Calculated properties

Pt7Co in #139 was studied in PBEsol (remark: not the ground state), where its ΔH_f equals -0.01 eV per atom. HfSn2PtSe8 in #10 was studied in LDA (remark: doubtful: it includes the strain energy of another functional's geometry), where its ΔH_f equals -0.54 eV per atom.